First-principles data

SiO2 (amorphous, low density), one HCl molecule, at one cell's bottleneck, in a ring of 8 Si and 8 O atoms, centred 2.35 Å from the nearest atom of the undisturbed glass, closest contact H to O 1.83 Å, at the transition state | r²SCAN+rVV10 (remark: the glass is a bond-switching model; the top is approximate, as no saddle converged) | Bader charge q_mol of the molecule: 0.01 e | separation of the bonded atoms in the molecule: 1.291 Å | maximum atomic displacement of the glass: 0.44 Å | energy cost of deforming the glass: 0.50 eV